Relaxed structures from a DFT study of interstitial Si at the threading edge (a-type) dislocation in SiC (P63mc)

They can include metastable forms and reference structures, such as a clean host or a free molecule. Learned potentials proposed many of the starting structures, and made any amorphous part.

The defect in the perfect supercell (C240Si241, charge +3, net moment 1 μB), relaxed in r2SCAN:
481
Lattice="15.3883 -15.992 0 15.3883 15.992 0 0 0 10.0766" pbc="T T T"
Si 15.415 -15.953 0.007
Si 13.851 -13.308 0
Si 16.936 -13.312 0.001
Si 12.311 -10.651 -0.001
Si 15.388 -10.654 0
Si 18.466 -10.657 0
Si 7.698 -7.994 0
Si 10.773 -7.992 -0.001
Si 13.849 -7.992 -0.001
Si 16.923 -7.994 0
Si 19.997 -7.998 0
Si 23.068 -8.007 0.001
Si 24.569 -5.361 0.018
Si 6.163 -5.332 0
Si 9.236 -5.33 0
Si 12.311 -5.33 0
Si 15.385 -5.33 0
Si 18.458 -5.332 0
Si 21.526 -5.338 0.001
Si 4.635 -2.665 0.001
Si 7.702 -2.666 0
Si 10.774 -2.667 0
Si 13.847 -2.667 0
Si 16.919 -2.667 0
Si 19.986 -2.665 0.001
Si 23.035 -2.662 0.007
Si 3.093 0.008 0.002
Si 6.163 0 0.001
Si 9.236 -0.004 0
Si 12.311 -0.005 0
Si 15.386 -0.004 0
Si 18.459 0 0.001
Si 21.528 0.008 0.002
Si 24.595 0.039 0.007
Si 27.699 0.061 0.017
Si 4.621 2.668 0
Si 7.694 2.66 0
Si 10.771 2.656 0.001
Si 13.85 2.656 0.001
Si 16.927 2.66 0
Si 20.001 2.668 0
Si 23.074 2.68 0.001
Si 26.158 2.684 0
Si 6.152 5.328 0
Si 9.226 5.314 0.002
Si 12.311 5.312 0.003
Si 15.396 5.314 0.001
Si 18.47 5.328 0
Si 21.544 5.335 0
Si 24.622 5.338 0
Si 10.752 7.954 0.007
Si 13.87 7.953 0.008
Si 16.942 7.985 0.001
Si 20.013 7.994 0
Si 15.441 10.631 0.018
Si 18.484 10.654 0.001
Si 16.974 13.33 0.007
Si 26 -2.573 0.129
Si 12.311 10.477 0.129
Si 14.009 13.419 0.129
C 13.852 -13.324 1.886
C 16.931 -13.322 1.888
C 12.311 -10.66 1.887
C 15.39 -10.66 1.887
C 18.467 -10.66 1.888
C 7.694 -7.995 1.888
C 10.772 -7.995 1.888
C 13.85 -7.995 1.888
C 16.927 -7.995 1.888
C 20.004 -7.996 1.888
C 6.157 -5.33 1.888
C 9.234 -5.331 1.888
C 12.311 -5.331 1.888
C 15.387 -5.331 1.888
C 18.464 -5.33 1.888
C 21.54 -5.33 1.886
C 24.624 -5.329 1.888
C 4.622 -2.665 1.889
C 7.697 -2.666 1.888
C 10.773 -2.666 1.888
C 13.849 -2.666 1.888
C 16.925 -2.666 1.888
C 19.999 -2.665 1.889
C 23.073 -2.663 1.89
C 26.146 -2.657 1.938
C 0.007 0.007 1.89
C 3.082 0.002 1.889
C 6.158 0 1.888
C 9.234 -0.001 1.888
C 12.311 -0.002 1.888
C 15.387 -0.001 1.888
C 18.464 0 1.888
C 21.539 0.002 1.889
C 24.615 0.007 1.89
C 27.699 -0.003 1.888
C 4.619 2.666 1.888
C 7.695 2.663 1.888
C 10.772 2.662 1.889
C 13.85 2.662 1.889
C 16.927 2.663 1.888
C 20.003 2.666 1.888
C 23.079 2.669 1.888
C 26.158 2.668 1.886
C 6.156 5.329 1.888
C 9.232 5.325 1.889
C 12.311 5.325 1.889
C 15.39 5.325 1.889
C 18.466 5.329 1.888
C 21.542 5.332 1.888
C 24.62 5.332 1.887
C 7.694 7.993 1.886
C 10.769 7.987 1.89
C 13.852 7.987 1.89
C 16.928 7.993 1.886
C 20.006 7.996 1.888
C 12.311 10.645 1.938
C 15.385 10.663 1.888
C 18.469 10.662 1.886
C 13.864 13.335 1.938
C 16.936 13.329 1.89
Si 15.397 -14.197 2.522
Si 13.851 -11.537 2.519
Si 16.929 -11.542 2.52
Si 9.235 -8.879 2.519
Si 12.311 -8.878 2.519
Si 15.387 -8.879 2.519
Si 18.462 -8.883 2.52
Si 21.534 -8.891 2.519
Si 7.7 -6.219 2.519
Si 10.774 -6.217 2.52
Si 13.848 -6.217 2.52
Si 16.922 -6.219 2.519
Si 19.992 -6.222 2.519
Si 23.059 -6.232 2.517
Si 6.166 -3.555 2.52
Si 9.237 -3.554 2.52
Si 12.311 -3.554 2.52
Si 15.384 -3.554 2.52
Si 18.455 -3.555 2.52
Si 21.523 -3.555 2.522
Si 24.582 -3.56 2.539
Si 1.555 -0.879 2.524
Si 4.627 -0.887 2.521
Si 7.699 -0.89 2.52
Si 10.773 -0.891 2.52
Si 13.848 -0.891 2.52
Si 16.922 -0.89 2.52
Si 19.995 -0.887 2.521
Si 23.066 -0.879 2.524
Si 26.146 -0.851 2.539
Si 29.252 -0.851 2.539
Si 3.084 1.783 2.521
Si 6.158 1.775 2.52
Si 9.234 1.772 2.52
Si 12.311 1.77 2.52
Si 15.388 1.772 2.52
Si 18.463 1.775 2.52
Si 21.537 1.783 2.521
Si 24.613 1.795 2.522
Si 27.699 1.804 2.516
Si 4.616 4.442 2.52
Si 7.69 4.434 2.521
Si 10.77 4.431 2.521
Si 13.852 4.431 2.521
Si 16.931 4.434 2.521
Si 20.006 4.442 2.52
Si 23.081 4.45 2.52
Si 26.159 4.455 2.519
Si 9.222 7.09 2.522
Si 12.311 7.088 2.524
Si 15.399 7.09 2.522
Si 18.475 7.101 2.519
Si 21.548 7.109 2.52
Si 10.746 9.742 2.539
Si 13.875 9.742 2.539
Si 16.951 9.76 2.517
Si 20.017 9.77 2.519
Si 12.311 12.438 2.533
Si 15.428 12.432 2.539
Si 18.487 12.437 2.522
C 15.391 -14.21 4.415
C 13.85 -11.545 4.413
C 16.928 -11.547 4.414
C 9.233 -8.883 4.413
C 12.311 -8.883 4.413
C 15.388 -8.883 4.413
C 18.465 -8.884 4.413
C 21.541 -8.887 4.413
C 7.696 -6.219 4.413
C 10.772 -6.219 4.413
C 13.849 -6.219 4.413
C 16.925 -6.219 4.413
C 20.001 -6.22 4.413
C 23.072 -6.225 4.407
C 6.159 -3.554 4.414
C 9.235 -3.554 4.414
C 12.311 -3.554 4.414
C 15.387 -3.554 4.414
C 18.463 -3.554 4.414
C 21.538 -3.554 4.415
C 24.609 -3.559 4.418
C 1.541 -0.887 4.416
C 4.619 -0.888 4.415
C 7.695 -0.889 4.414
C 10.772 -0.89 4.414
C 13.849 -0.89 4.414
C 16.926 -0.889 4.414
C 20.003 -0.888 4.415
C 23.08 -0.887 4.416
C 26.159 -0.875 4.418
C 29.239 -0.875 4.418
C 3.079 1.778 4.414
C 6.156 1.776 4.414
C 9.233 1.775 4.414
C 12.311 1.775 4.414
C 15.388 1.775 4.414
C 18.466 1.776 4.414
C 21.543 1.778 4.414
C 24.619 1.782 4.415
C 27.699 1.79 4.407
C 4.616 4.442 4.414
C 7.693 4.44 4.414
C 10.771 4.439 4.415
C 13.85 4.439 4.415
C 16.929 4.44 4.414
C 20.005 4.442 4.414
C 23.082 4.445 4.414
C 26.159 4.447 4.413
C 9.23 7.103 4.415
C 12.311 7.105 4.417
C 15.392 7.103 4.415
C 18.469 7.105 4.413
C 21.545 7.108 4.413
C 10.761 9.765 4.418
C 13.86 9.765 4.418
C 16.938 9.767 4.407
C 20.009 9.772 4.413
C 12.311 12.438 4.412
C 15.401 12.433 4.418
C 18.472 12.438 4.415
Si 13.856 -13.311 5.035
Si 16.936 -13.317 5.038
Si 12.311 -10.653 5.037
Si 15.391 -10.654 5.037
Si 18.468 -10.659 5.038
Si 7.697 -7.994 5.038
Si 10.772 -7.992 5.038
Si 13.849 -7.992 5.038
Si 16.925 -7.994 5.038
Si 19.999 -7.998 5.037
Si 6.164 -5.33 5.038
Si 9.237 -5.33 5.038
Si 12.311 -5.329 5.038
Si 15.385 -5.33 5.038
Si 18.457 -5.33 5.038
Si 21.527 -5.332 5.035
Si 24.595 -5.346 5.015
Si 4.63 -2.663 5.038
Si 7.701 -2.665 5.038
Si 10.774 -2.667 5.038
Si 13.848 -2.667 5.038
Si 16.92 -2.665 5.038
Si 19.991 -2.663 5.038
Si 23.06 -2.659 5.038
Si 26.143 -2.655 4.999
Si 0.016 0.016 5.038
Si 3.09 0.006 5.038
Si 6.163 0 5.038
Si 9.236 -0.003 5.038
Si 12.311 -0.004 5.039
Si 15.385 -0.003 5.038
Si 18.459 0 5.038
Si 21.531 0.006 5.038
Si 24.605 0.016 5.038
Si 27.699 0.031 5.015
Si 4.622 2.667 5.038
Si 7.696 2.66 5.038
Si 10.772 2.657 5.039
Si 13.849 2.657 5.039
Si 16.925 2.66 5.038
Si 20 2.667 5.038
Si 23.074 2.675 5.038
Si 26.154 2.681 5.035
Si 6.154 5.325 5.038
Si 9.23 5.318 5.038
Si 12.311 5.316 5.039
Si 15.391 5.318 5.038
Si 18.468 5.325 5.038
Si 21.542 5.333 5.038
Si 24.619 5.338 5.037
Si 7.685 7.983 5.036
Si 10.766 7.974 5.038
Si 13.855 7.974 5.038
Si 16.936 7.983 5.036
Si 20.011 7.994 5.037
Si 12.311 10.641 4.999
Si 15.415 10.646 5.015
Si 18.482 10.66 5.035
Si 13.867 13.337 4.999
Si 16.95 13.333 5.038
C 13.852 -13.318 6.925
C 16.93 -13.322 6.926
C 12.311 -10.659 6.926
C 15.389 -10.658 6.926
C 18.466 -10.659 6.926
C 7.695 -7.995 6.926
C 10.772 -7.995 6.926
C 13.849 -7.995 6.926
C 16.927 -7.995 6.926
C 20.003 -7.996 6.926
C 24.583 -5.353 6.909
C 6.159 -5.331 6.926
C 9.234 -5.331 6.926
C 12.311 -5.331 6.926
C 15.387 -5.331 6.926
C 18.462 -5.331 6.926
C 21.536 -5.332 6.925
C 4.622 -2.666 6.926
C 7.697 -2.666 6.926
C 10.773 -2.666 6.926
C 13.849 -2.666 6.926
C 16.924 -2.666 6.926
C 19.999 -2.666 6.926
C 23.073 -2.665 6.929
C 26.134 -2.65 6.899
C 0.006 0.008 6.929
C 3.082 0.002 6.927
C 6.158 0 6.927
C 9.234 -0.002 6.927
C 12.311 -0.002 6.927
C 15.387 -0.002 6.927
C 18.464 0 6.927
C 21.54 0.002 6.928
C 24.616 0.008 6.929
C 27.699 0.044 6.909
C 4.618 2.666 6.927
C 7.694 2.663 6.926
C 10.772 2.662 6.927
C 13.85 2.662 6.927
C 16.927 2.663 6.926
C 20.004 2.666 6.927
C 23.08 2.67 6.926
C 26.158 2.673 6.925
C 6.154 5.329 6.926
C 9.231 5.326 6.926
C 12.311 5.326 6.928
C 15.39 5.326 6.926
C 18.467 5.329 6.926
C 21.543 5.332 6.926
C 24.621 5.334 6.926
C 7.689 7.99 6.925
C 10.768 7.987 6.929
C 13.854 7.987 6.929
C 16.933 7.99 6.925
C 20.007 7.996 6.926
C 12.311 10.631 6.899
C 15.426 10.639 6.909
C 18.474 10.66 6.925
C 13.876 13.342 6.899
C 16.937 13.327 6.929
Si 26.102 -4.476 7.411
Si 27.699 -1.709 7.411
Si 13.908 11.516 7.411
Si 24.587 -1.757 7.543
Si 12.311 8.845 7.543
Si 15.423 14.235 7.543
Si 12.311 -12.425 7.556
Si 15.396 -12.426 7.556
Si 18.473 -12.432 7.558
Si 10.771 -9.766 7.557
Si 13.85 -9.766 7.557
Si 16.928 -9.768 7.557
Si 20.004 -9.774 7.557
Si 9.235 -7.105 7.558
Si 12.311 -7.105 7.558
Si 15.386 -7.105 7.558
Si 18.461 -7.107 7.557
Si 21.534 -7.113 7.556
Si 4.631 -4.441 7.556
Si 7.701 -4.442 7.558
Si 10.774 -4.442 7.558
Si 13.848 -4.442 7.558
Si 16.921 -4.442 7.558
Si 19.99 -4.441 7.556
Si 23.052 -4.44 7.552
Si 3.1 -1.77 7.557
Si 6.166 -1.776 7.558
Si 9.238 -1.779 7.558
Si 12.311 -1.779 7.558
Si 15.384 -1.779 7.558
Si 18.455 -1.776 7.558
Si 21.522 -1.77 7.557
Si 1.556 0.903 7.557
Si 4.627 0.892 7.558
Si 7.699 0.886 7.558
Si 10.773 0.882 7.558
Si 13.848 0.882 7.558
Si 16.922 0.886 7.558
Si 19.994 0.892 7.558
Si 23.065 0.903 7.557
Si 26.143 0.914 7.552
Si 29.255 0.914 7.552
Si 9.233 3.543 7.558
Si 12.311 3.541 7.558
Si 15.389 3.543 7.558
Si 6.158 3.551 7.558
Si 18.463 3.551 7.558
Si 21.537 3.56 7.558
Si 24.614 3.566 7.556
Si 7.69 6.207 7.556
Si 10.768 6.196 7.557
Si 13.853 6.197 7.557
Si 16.932 6.207 7.556
Si 20.006 6.218 7.557
Si 23.081 6.223 7.557
Si 9.22 8.857 7.552
Si 15.401 8.857 7.552
Si 18.476 8.879 7.556
Si 21.549 8.885 7.557
Si 16.958 11.552 7.552
Si 12.311 12.439 8.884
C 23.09 -4.436 9.449
C 24.577 -1.751 9.448
C 26.159 0.879 9.449
C 29.239 0.879 9.449
C 12.311 8.834 9.448
C 9.242 8.888 9.449
C 15.379 8.888 9.449
C 16.919 11.556 9.449
C 15.432 14.241 9.448
C 12.311 -12.438 9.451
C 15.39 -12.439 9.451
C 18.47 -12.434 9.452
C 10.772 -9.773 9.451
C 13.85 -9.773 9.451
C 16.928 -9.773 9.452
C 20.006 -9.772 9.452
C 9.233 -7.108 9.452
C 12.311 -7.108 9.452
C 15.388 -7.108 9.452
C 18.466 -7.108 9.452
C 21.545 -7.107 9.451
C 4.616 -4.441 9.451
C 7.695 -4.442 9.452
C 10.772 -4.443 9.452
C 13.849 -4.443 9.452
C 16.927 -4.442 9.452
C 20.005 -4.441 9.451
C 26.195 -4.422 9.462
C 3.092 -1.772 9.452
C 6.161 -1.776 9.452
C 9.235 -1.778 9.452
C 12.311 -1.778 9.452
C 15.386 -1.778 9.452
C 18.46 -1.777 9.452
C 21.529 -1.773 9.452
C 27.699 -1.817 9.462
C 1.55 0.899 9.452
C 4.622 0.891 9.452
C 7.696 0.887 9.452
C 10.772 0.886 9.452
C 13.849 0.886 9.452
C 16.925 0.887 9.452
C 20 0.891 9.452
C 23.071 0.899 9.452
C 9.233 3.548 9.452
C 12.311 3.548 9.453
C 15.389 3.548 9.452
C 6.158 3.554 9.452
C 18.463 3.554 9.452
C 21.539 3.558 9.452
C 24.62 3.553 9.451
C 7.697 6.219 9.451
C 10.769 6.204 9.452
C 13.853 6.204 9.452
C 16.924 6.219 9.451
C 20.003 6.22 9.452
C 23.082 6.219 9.452
C 18.465 8.885 9.451
C 21.544 8.884 9.451
C 13.815 11.57 9.462

The defect in the perfect supercell (C240Si241, charge +3, net moment 1 μB), relaxed in r2SCAN:
481
Lattice="15.3883 -15.992 0 15.3883 15.992 0 0 0 10.0766" pbc="T T T"
Si 20.004 -7.99 -0.001
Si 9.241 -5.331 -0.001
Si 12.314 -5.328 -0.001
Si 15.388 -5.327 -0.001
Si 7.712 -2.667 -0.001
Si 10.779 -2.666 0
Si 13.852 -2.665 -0.001
Si 16.925 -2.665 -0.001
Si 19.997 -2.666 -0.001
Si 3.091 0.008 0.003
Si 6.172 0.004 0
Si 9.242 0 0
Si 12.314 -0.002 0
Si 15.388 -0.002 0
Si 18.462 -0.002 -0.001
Si 21.534 0 -0.001
Si 24.602 0.004 -0.001
Si 4.628 2.677 0
Si 7.702 2.668 0
Si 10.775 2.663 0
Si 13.85 2.66 0
Si 16.926 2.66 0
Si 20.001 2.663 0
Si 23.075 2.669 -0.001
Si 26.148 2.68 -0.001
Si 6.158 5.336 0
Si 9.232 5.328 0
Si 12.309 5.322 0
Si 15.388 5.32 0
Si 18.468 5.322 -0.001
Si 21.544 5.328 -0.001
Si 24.618 5.337 -0.001
Si 13.844 7.978 -0.001
Si 16.933 7.977 0
Si 15.466 14.261 1.232
C 13.845 -13.33 1.883
C 16.927 -13.334 1.887
C 12.309 -10.66 1.887
C 15.388 -10.659 1.886
C 18.467 -10.66 1.887
C 7.694 -7.995 1.887
C 10.772 -7.995 1.887
C 13.849 -7.994 1.887
C 16.927 -7.994 1.887
C 20.005 -7.995 1.887
C 6.156 -5.331 1.886
C 9.234 -5.33 1.887
C 12.311 -5.33 1.887
C 15.389 -5.33 1.887
C 18.466 -5.33 1.887
C 21.543 -5.33 1.887
C 24.622 -5.33 1.885
C 4.61 -2.661 1.888
C 7.695 -2.664 1.888
C 10.773 -2.665 1.888
C 13.85 -2.665 1.888
C 16.927 -2.665 1.888
C 20.005 -2.665 1.887
C 23.084 -2.664 1.887
C 26.169 -2.659 1.883
C 3.125 0.028 1.891
C 6.17 0.004 1.888
C 9.239 0 1.888
C 12.313 -0.001 1.888
C 15.388 -0.001 1.888
C 18.464 -0.001 1.888
C 21.538 0 1.887
C 24.606 0.004 1.887
C 27.655 0.019 1.884
C 30.739 -0.027 1.9
C 4.627 2.676 1.888
C 7.699 2.668 1.889
C 10.773 2.664 1.888
C 13.85 2.663 1.888
C 16.927 2.663 1.888
C 20.003 2.664 1.888
C 23.078 2.668 1.888
C 26.15 2.674 1.887
C 6.159 5.335 1.888
C 9.235 5.332 1.888
C 12.309 5.325 1.888
C 15.388 5.325 1.888
C 18.466 5.326 1.888
C 21.542 5.331 1.887
C 24.618 5.334 1.887
C 7.695 7.998 1.887
C 10.774 7.997 1.887
C 13.845 7.981 1.887
C 16.93 7.983 1.888
C 20.004 7.994 1.887
C 15.382 10.615 1.884
C 12.321 10.667 1.883
C 18.46 10.659 1.883
C 16.884 13.309 1.9
C 13.931 13.374 1.858
Si 15.38 -14.159 2.537
Si 13.847 -11.528 2.519
Si 16.928 -11.529 2.521
Si 9.234 -8.88 2.519
Si 12.311 -8.876 2.519
Si 15.388 -8.873 2.519
Si 18.466 -8.876 2.52
Si 21.543 -8.88 2.519
Si 7.703 -6.222 2.519
Si 10.776 -6.217 2.519
Si 13.851 -6.214 2.519
Si 16.926 -6.214 2.519
Si 20.001 -6.217 2.519
Si 23.074 -6.221 2.519
Si 6.174 -3.561 2.521
Si 9.242 -3.555 2.52
Si 12.314 -3.553 2.52
Si 15.389 -3.552 2.519
Si 18.463 -3.553 2.519
Si 21.536 -3.555 2.519
Si 24.606 -3.561 2.52
Si 4.662 -0.883 2.53
Si 7.712 -0.888 2.521
Si 10.78 -0.889 2.52
Si 13.852 -0.89 2.52
Si 16.925 -0.89 2.52
Si 19.997 -0.889 2.519
Si 23.064 -0.888 2.52
Si 26.116 -0.882 2.523
Si 3.105 1.814 2.53
Si 6.169 1.785 2.522
Si 9.24 1.777 2.521
Si 12.313 1.774 2.52
Si 15.388 1.773 2.52
Si 18.463 1.774 2.52
Si 21.537 1.777 2.52
Si 24.606 1.785 2.521
Si 27.675 1.808 2.525
Si 7.698 4.446 2.52
Si 10.771 4.437 2.52
Si 13.849 4.434 2.52
Si 16.928 4.434 2.52
Si 20.005 4.437 2.52
Si 23.079 4.445 2.52
Si 4.625 4.457 2.521
Si 26.152 4.456 2.52
Si 9.229 7.105 2.52
Si 12.303 7.092 2.521
Si 15.388 7.09 2.521
Si 18.473 7.093 2.52
Si 21.548 7.104 2.52
Si 13.833 9.732 2.523
Si 16.942 9.736 2.526
Si 10.757 9.765 2.52
Si 20.021 9.761 2.519
Si 12.268 12.414 2.528
Si 18.51 12.403 2.538
Si 1.684 -0.803 2.61
Si 29.104 -0.789 2.634
Si 15.409 12.273 2.633
C 15.39 -14.219 4.414
C 13.849 -11.547 4.411
C 16.927 -11.546 4.412
C 9.233 -8.883 4.413
C 12.311 -8.882 4.413
C 15.388 -8.882 4.413
C 18.466 -8.882 4.413
C 21.544 -8.882 4.413
C 7.696 -6.219 4.413
C 10.773 -6.218 4.413
C 13.85 -6.218 4.413
C 16.927 -6.218 4.413
C 20.004 -6.218 4.413
C 23.082 -6.218 4.412
C 6.159 -3.555 4.412
C 9.235 -3.554 4.413
C 12.312 -3.554 4.413
C 15.389 -3.554 4.413
C 18.465 -3.554 4.413
C 21.542 -3.554 4.412
C 24.619 -3.554 4.411
C 1.552 -0.88 4.447
C 4.625 -0.886 4.419
C 7.699 -0.888 4.415
C 10.774 -0.889 4.414
C 13.85 -0.889 4.414
C 16.927 -0.889 4.413
C 20.003 -0.889 4.413
C 23.078 -0.888 4.413
C 26.152 -0.885 4.414
C 3.083 1.784 4.419
C 6.159 1.779 4.416
C 9.235 1.777 4.414
C 12.311 1.776 4.414
C 15.388 1.775 4.414
C 18.465 1.776 4.413
C 21.542 1.777 4.413
C 24.617 1.779 4.414
C 27.694 1.781 4.415
C 4.619 4.447 4.414
C 7.695 4.444 4.414
C 10.771 4.441 4.414
C 13.849 4.44 4.414
C 16.928 4.44 4.414
C 20.005 4.441 4.413
C 23.081 4.444 4.413
C 26.158 4.446 4.413
C 9.232 7.108 4.413
C 12.309 7.104 4.414
C 15.388 7.103 4.414
C 18.468 7.104 4.414
C 21.545 7.107 4.413
C 10.77 9.772 4.411
C 13.848 9.765 4.415
C 16.928 9.767 4.416
C 20.007 9.772 4.411
C 12.315 12.441 4.405
C 18.463 12.442 4.415
C 29.226 -0.887 4.461
C 15.383 12.428 4.461
Si 13.838 -13.309 5.036
Si 16.939 -13.307 5.037
Si 12.305 -10.651 5.037
Si 18.472 -10.65 5.038
Si 15.388 -10.649 5.037
Si 7.696 -7.997 5.038
Si 10.771 -7.992 5.037
Si 13.849 -7.989 5.037
Si 16.928 -7.989 5.037
Si 20.006 -7.992 5.037
Si 6.164 -5.335 5.037
Si 9.238 -5.33 5.038
Si 12.313 -5.328 5.038
Si 15.389 -5.327 5.038
Si 18.464 -5.328 5.037
Si 21.539 -5.33 5.037
Si 24.613 -5.335 5.037
Si 4.639 -2.663 5.037
Si 7.707 -2.664 5.038
Si 10.778 -2.665 5.038
Si 13.851 -2.665 5.038
Si 16.926 -2.665 5.038
Si 19.999 -2.665 5.037
Si 23.07 -2.664 5.037
Si 26.139 -2.663 5.033
Si 6.176 0.008 5.042
Si 9.243 0.001 5.039
Si 12.315 -0.001 5.038
Si 15.388 -0.002 5.038
Si 18.462 -0.001 5.038
Si 21.533 0.001 5.038
Si 24.601 0.008 5.04
Si 4.634 2.679 5.042
Si 7.704 2.67 5.039
Si 10.776 2.663 5.039
Si 13.851 2.66 5.038
Si 16.926 2.66 5.038
Si 20 2.663 5.038
Si 23.072 2.669 5.038
Si 26.144 2.678 5.039
Si 6.161 5.337 5.039
Si 9.235 5.329 5.038
Si 12.31 5.321 5.039
Si 15.388 5.318 5.039
Si 18.466 5.321 5.038
Si 21.541 5.329 5.038
Si 24.616 5.336 5.038
Si 7.693 7.996 5.037
Si 10.768 7.987 5.037
Si 13.847 7.975 5.04
Si 16.93 7.975 5.04
Si 20.009 7.987 5.037
Si 12.303 10.643 5.033
Si 18.474 10.643 5.036
Si 15.389 -15.975 5.054
Si 3.117 0.023 5.058
Si 27.66 0.022 5.059
Si 15.387 10.618 5.059
Si 13.83 13.316 5.058
Si 16.942 13.32 5.054
C 13.848 -13.319 6.921
C 16.928 -13.318 6.92
C 12.31 -10.657 6.925
C 15.388 -10.657 6.925
C 18.467 -10.657 6.925
C 7.695 -7.995 6.926
C 10.772 -7.994 6.925
C 13.85 -7.994 6.925
C 16.927 -7.994 6.925
C 20.005 -7.994 6.925
C 6.158 -5.332 6.925
C 9.235 -5.331 6.926
C 12.311 -5.33 6.926
C 15.388 -5.33 6.926
C 18.465 -5.33 6.925
C 21.542 -5.33 6.925
C 24.619 -5.332 6.924
C 4.625 -2.668 6.921
C 7.698 -2.666 6.926
C 10.774 -2.666 6.926
C 13.85 -2.666 6.926
C 16.927 -2.666 6.926
C 20.003 -2.666 6.925
C 23.079 -2.666 6.924
C 26.153 -2.668 6.919
C 0 0.003 6.949
C 3.089 0.007 6.935
C 6.161 0.002 6.93
C 9.236 0 6.927
C 12.312 -0.001 6.926
C 15.388 -0.001 6.926
C 18.465 -0.001 6.926
C 21.54 0 6.926
C 24.616 0.002 6.927
C 27.687 0.007 6.935
C 4.621 2.67 6.93
C 7.697 2.667 6.927
C 10.773 2.664 6.926
C 13.85 2.663 6.926
C 16.927 2.663 6.926
C 20.004 2.664 6.926
C 23.08 2.667 6.926
C 26.156 2.67 6.927
C 6.157 5.333 6.926
C 9.233 5.331 6.926
C 12.31 5.328 6.926
C 15.388 5.327 6.926
C 18.467 5.328 6.926
C 21.543 5.331 6.926
C 24.62 5.333 6.926
C 7.694 7.997 6.925
C 10.77 7.994 6.925
C 13.848 7.99 6.928
C 16.928 7.99 6.927
C 20.007 7.994 6.925
C 15.388 10.648 6.935
C 12.305 10.657 6.919
C 18.471 10.657 6.921
C 13.841 13.322 6.945
C 16.929 13.326 6.949
Si 3.111 -1.769 7.536
Si 27.666 -1.769 7.538
Si 1.562 0.915 7.536
Si 29.215 0.913 7.538
Si 13.84 11.518 7.538
Si 16.937 11.519 7.539
Si 15.382 14.212 7.513
Si 12.299 -12.423 7.554
Si 15.388 -12.421 7.552
Si 18.477 -12.423 7.555
Si 10.768 -9.766 7.557
Si 13.847 -9.763 7.556
Si 16.929 -9.763 7.556
Si 20.009 -9.766 7.557
Si 9.235 -7.106 7.557
Si 12.311 -7.103 7.557
Si 15.388 -7.102 7.557
Si 18.466 -7.103 7.557
Si 21.542 -7.106 7.557
Si 4.63 -4.449 7.552
Si 7.703 -4.443 7.557
Si 10.776 -4.441 7.557
Si 13.851 -4.44 7.557
Si 16.926 -4.44 7.557
Si 20 -4.441 7.557
Si 23.074 -4.443 7.556
Si 26.147 -4.449 7.551
Si 6.174 -1.774 7.556
Si 9.243 -1.776 7.558
Si 12.315 -1.777 7.558
Si 15.388 -1.777 7.558
Si 18.462 -1.777 7.557
Si 21.534 -1.776 7.557
Si 24.602 -1.774 7.553
Si 4.64 0.902 7.565
Si 7.708 0.893 7.559
Si 10.778 0.888 7.558
Si 13.851 0.885 7.558
Si 16.925 0.885 7.558
Si 19.998 0.888 7.558
Si 23.068 0.893 7.558
Si 26.136 0.903 7.561
Si 12.313 3.548 7.558
Si 15.388 3.546 7.558
Si 18.464 3.548 7.558
Si 6.166 3.562 7.559
Si 9.239 3.554 7.558
Si 21.538 3.554 7.558
Si 24.61 3.562 7.557
Si 7.697 6.22 7.558
Si 10.771 6.212 7.557
Si 13.848 6.205 7.558
Si 16.928 6.205 7.558
Si 20.005 6.212 7.557
Si 23.08 6.22 7.557
Si 9.228 8.88 7.556
Si 12.304 8.868 7.553
Si 15.389 8.857 7.561
Si 18.472 8.868 7.554
Si 21.549 8.879 7.556
C 12.303 -12.43 9.45
C 15.388 -12.432 9.45
C 26.157 -4.443 9.449
C 3.123 -1.765 9.434
C 24.609 -1.774 9.449
C 27.659 -1.764 9.439
C 1.572 0.923 9.434
C 29.214 0.914 9.438
C 12.307 8.873 9.45
C 18.469 8.874 9.45
C 13.841 11.51 9.44
C 16.936 11.517 9.439
C 18.474 -12.428 9.451
C 10.769 -9.769 9.451
C 13.848 -9.77 9.451
C 16.928 -9.77 9.451
C 20.008 -9.769 9.451
C 9.233 -7.107 9.451
C 12.31 -7.106 9.451
C 15.388 -7.106 9.451
C 18.466 -7.106 9.451
C 21.544 -7.106 9.451
C 4.621 -4.444 9.45
C 7.697 -4.442 9.451
C 10.773 -4.442 9.451
C 13.85 -4.442 9.451
C 16.927 -4.442 9.451
C 20.004 -4.442 9.451
C 23.08 -4.442 9.45
C 6.168 -1.774 9.452
C 9.238 -1.776 9.452
C 12.312 -1.777 9.452
C 15.388 -1.777 9.452
C 18.464 -1.777 9.451
C 21.539 -1.776 9.451
C 4.62 0.891 9.459
C 7.699 0.891 9.453
C 10.774 0.888 9.452
C 13.85 0.887 9.452
C 16.926 0.887 9.452
C 20.002 0.888 9.451
C 23.077 0.891 9.451
C 26.152 0.894 9.454
C 6.16 3.556 9.453
C 9.235 3.554 9.452
C 12.312 3.551 9.452
C 15.388 3.551 9.452
C 18.465 3.551 9.452
C 21.541 3.554 9.451
C 24.616 3.557 9.451
C 7.696 6.22 9.452
C 10.772 6.216 9.451
C 13.85 6.213 9.452
C 16.927 6.213 9.452
C 20.005 6.216 9.451
C 23.081 6.22 9.451
C 9.233 8.883 9.45
C 15.389 8.875 9.455
C 21.544 8.883 9.451
C 15.354 14.196 9.479
Si 15.404 -15.83 9.962
Si 13.714 13.249 9.955
Si 17.075 13.26 9.962
Si 13.837 -13.284 10.071
Si 16.94 -13.281 10.073
Si 12.306 -10.645 10.074
Si 15.388 -10.642 10.074
Si 18.471 -10.644 10.075
Si 7.699 -7.997 10.075
Si 10.773 -7.99 10.075
Si 13.85 -7.987 10.075
Si 16.927 -7.987 10.075
Si 23.078 -7.997 10.075
Si 6.171 -5.339 10.074
Si 18.463 -5.328 10.075
Si 21.536 -5.331 10.075
Si 24.606 -5.338 10.073
Si 4.662 -2.676 10.073
Si 23.065 -2.667 10.074
Si 26.117 -2.673 10.071
Si 27.672 0.015 10.071
Si 10.762 7.984 10.075
Si 20.014 7.984 10.075
Si 12.283 10.629 10.071
Si 15.387 10.631 10.072
Si 18.496 10.63 10.071
